DFT results

When ordered In0.25Al0.75As (Cm, monoclinic) is calculated with HSE06, the calculated band gap is 1.96 eV.
When ordered In0.6Ga0.2Al0.2As (Cm, monoclinic) (under an applied pressure of 4 GPa) is calculated with HSE06, the calculated band gap is 1.25 eV.